Computed values

Ti2TaZn6 (space group P6/mmm), (10-10) surface, 12.6 Å film; PET-MAD-S 1.6 (machine-learned potential); surface formation energy 1.68 J/m^2
MnBSi (space group P2_1/m, monoclinic), (010) face, 4.3-Å-thick slab; PBEsol+SOC; surface formation energy 2.71 J/m^2
NbAs2 (space group C2/m), (110) surface, 9.3 Å film; DFT (PBEsol); surface formation energy 1.54 J/m^2
Ba2Cu3O5 (space group Cmmm), (100) surface, 5.9 Å film; r2SCAN meta-GGA; surface formation energy 0.74 J/m^2
BaZnAl2 (space group R-3m, rhombohedral), (11-20) face, 4.3-Å-thick slab; DFT (PBEsol); surface formation energy 0.76 J/m^2
Mg2Cd3S4Se (space group R3m, rhombohedral), (11-20) face, 8.2-Å-thick slab; HSE06 hybrid DFT; surface formation energy 0.43 J/m^2
LaRuIn (space group P-62m, hexagonal), (10-10) face, 6.4-Å-thick slab; PET-OMAD-S (machine-learned potential); surface formation energy 1.08 J/m^2
ScHfZn2 (space group Fm-3m, cubic), (110) face, 9.3-Å-thick slab; DFT-LDA (remark: doubtful: it includes the strain energy of another functional's geometry); surface formation energy 2.00 J/m^2